## TaMo₃Se₆Te₂ (Cm, No. 8)
vdW-DF3-opt1 results
remark: doubtful: it includes the strain energy of another functional's geometry
ΔH_f: -0.59 eV per atom